DFT results

* monoclinic LaYScAlO6 (No. 7): DFT-r2SCAN minimum matching area on Si(001) within 2% lattice mismatch 59 Å², ε_misfit on Si(001) (best simple lattice match) 1.0 %